First-principles data

Ir₄BiSb₃P₄ (P1, #1) by DFT-HSE06 (remark: doubtful) -> hole mass (harmonic mean over directions) 0.265 m_e
NaCuHgSiS₄ (I-4, #82) by DFT-PBEsol -> hole mass (harmonic mean over directions) 1.499 m_e
CsTlTiCl₅Br (Imm2, #44) by DFT-PBEsol (remark: doubtful) -> hole mass (harmonic mean over directions) 1.202 m_e
YAgSSe (P2₁, #4) by DFT-PBEsol -> hole mass (harmonic mean over directions) 0.487 m_e, shear modulus (Hill average) 30.53 GPa, Young's modulus (Hill average) 79.10 GPa, Poisson's ratio (Hill average) 0.295, longitudinal speed of sound in a polycrystal 4.276 km/s
TeSeO₄ (Pmc2₁, #26) by rVV10 -> hole mass (harmonic mean over directions) 3.443 m_e, highest zone-centre vibration of the computed cell 811.2 cm⁻¹
CdTiBr₆ (R-3, #148) by DFT-PBEsol -> hole mass (harmonic mean over directions) 0.834 m_e, shear modulus (Hill average) 14.44 GPa, Young's modulus (Hill average) 36.42 GPa, elastic constant C11 41.40 GPa, elastic constant C12 12.81 GPa
CaMg₂S₃ (P-3m1, #164) by DFT-PBEsol -> hole mass (harmonic mean over directions) 0.507 m_e, shear modulus (Hill average) 47.17 GPa, Young's modulus (Hill average) 116.2 GPa, elastic constant C11 132.0 GPa, elastic constant C12 41.04 GPa
AlB₂N₂P (I-4m2, #119) by HLE16 -> hole mass (harmonic mean over directions) 0.452 m_e
MgZnCdSe₃ (P2₁, #4) by DFT (LDA) -> hole mass (harmonic mean over directions) 0.349 m_e
Rb₂SrSnPbSe₄ (Cm, #8) by DFT-r2SCAN (remark: doubtful) -> hole mass (harmonic mean over directions) 0.809 m_e
ordered Hf₀.₂Zr₀.₈S₂ (C2/m, #12) by rVV10 -> hole mass (harmonic mean over directions) 0.707 m_e, shear modulus (Hill average) 24.58 GPa, Young's modulus (Hill average) 60.97 GPa, Poisson's ratio (Hill average) 0.240
AgLiSn₂Br₆ (R3, #146) by r2SCAN+D3(BJ)-ATM -> hole mass (harmonic mean over directions) 2.771 m_e
IrAlS (Pmn2₁, #31) by mBJ -> hole mass (harmonic mean over directions) 0.485 m_e
KAlS₂ (P-4m2, #115) by GAM (remark: doubtful) -> hole mass (harmonic mean over directions) 1.823 m_e
ordered Sn₀.₂₅Ge₀.₂₅Si₀.₅O₂ (Immm, #71) by DFT (LDA) -> hole mass (harmonic mean over directions) 1.282 m_e
MgSc₂HfO₆ (R-3, #148) by DFT-r2SCAN -> hole mass (harmonic mean over directions) 2.843 m_e